r2SCAN meta-GGA gives interstitial H in amorphous InGaZnO4 of low density (5.53 g/cm³) (charge -1, as a hydroxyl whose O is bonded to Ga at 1.84 Å, Zn at 1.95 Å, with the next O 2.29 Å from H) (remark: a learned potential made the glass; this method's wavenumbers just missed their lab check) a ν_O-H (harmonic) of 3789 cm-1, a d_O-H of 0.962 Å and a net charge on H by Bader partitioning of 0.58 e.